First-principles data

Within LDA, a neutral Al antisite on the Nb site (AlNb) in YNb2Al4 (space group I4/mmm) (28-atom cell, μ_i = μ_i(pure element)) (remark: doubtful: it includes the strain energy of another functional's geometry) is found to have an energy of formation of 0.5 eV.
Within r²SCAN, a neutral Mg antisite on the Hg site (MgHg) (site 2 of 2) in MgCdHgTe3 (space group P-4m2) (24-atom cell, μ_i = μ_i(pure element)) is found to have an energy of formation of -1.7 eV.
A neutral vacancy on the Ba sublattice (VBa) in BaTiH4 (space group R-3m) (42-atom cell, μ_i = μ_i(pure element)) was studied in r²SCAN+SOC (remark: doubtful: the cells may differ in a second way, such as a distortion that only some of them made, so their differences needn't come from the stated change), where its energy of formation equals -3.2 eV.
A neutral vacancy on the Ca sublattice (VCa) in Ca2Ir3Si (space group R-3m) (24-atom cell, μ_i = μ_i(pure element)) was studied in HSE06 (remark: doubtful: it includes the strain energy of another functional's geometry), where its energy of formation equals 3.1 eV.
Within HSE06, a neutral vacancy on the O sublattice (VO) (site 12 of 12) in molybdic anhydride (space group P1) (Mo-rich case, periodic cell with 32 atoms) (remark: doubtful: it includes the strain energy of another functional's geometry) is found to have an energy of formation of 0.3 eV.
Within r²SCAN, a neutral vacancy on the Li sublattice (VLi) in LiSnS2 (space group R-3m) (28-atom cell, μ_i = μ_i(pure element)) is found to have an energy of formation of 1.9 eV.
Within LDA, a neutral vacancy on the Cd sublattice (VCd) (site 5 of 7) in Cd7Se6Te (space group R3m) (42-atom cell, μ_i = μ_i(pure element)) is found to have an energy of formation of 3.2 eV.
Within PBEsol, a neutral W vacancy (15-fold site) in V9W4 (space group R-3m) (52-atom cell, V-rich) is found to have an energy of formation of 4.8 eV.
Within r²SCAN+SOC, a neutral Ca antisite on the Au site (CaAu) in CaAu2In (space group Fm-3m) (32-atom cell, μ_i = μ_i(pure element)) (remark: doubtful) is found to have an energy of formation of 0.2 eV.
Within HSE06, a neutral Ag antisite on the In site (AgIn) in Au8Ag3In2 (space group Cmmm) (26-atom cell, μ_i = μ_i(pure element)) (remark: doubtful: it includes the strain energy of another functional's geometry) is found to have an energy of formation of 0.7 eV.
A neutral vacancy on the Sn sublattice (VSn) in Ti5In2Sn (space group I4/mmm) (40-atom cell, μ_i = μ_i(pure element)) was studied in r²SCAN+rVV10, where its energy of formation equals 4.9 eV.
Within r²SCAN+SOC, a neutral F interstitial defect (F_i) in Cs4TlBi3 (space group Pmm2) (32-atom cell, μ_i = μ_i(pure element)) is found to have an energy of formation of -4.6 eV.
Within TM, a neutral vacancy on the As sublattice (VAs) (site 2 of 2) in Ga6P2As3Sb (space group Pmm2) (24-atom cell, μ_i = μ_i(pure element)) (remark: doubtful: it includes the strain energy of another functional's geometry) is found to have an energy of formation of 3.0 eV.
Within r²SCAN+rVV10, a neutral vacancy on the W sublattice (VW) (next to 3 S and 3 Se) in W2Mo3S6Se4 (space group Cm) (30-atom cell, μ_i = μ_i(pure element)) (remark: doubtful: it includes the strain energy of another functional's geometry) is found to have an energy of formation of 5.9 eV.
A neutral vacancy on the Ir sublattice (VIr) in YbIr2 (space group Fd-3m) (Yb-rich case, periodic cell with 24 atoms) was studied in r²SCAN, where its energy of formation equals 0.7 eV.
Within PBEsol, a neutral H interstitial defect (H_i) in NbNi14Zn (space group P4/mmm) (32-atom cell, μ_i = μ_i(pure element)) is found to have an energy of formation of -0.3 eV.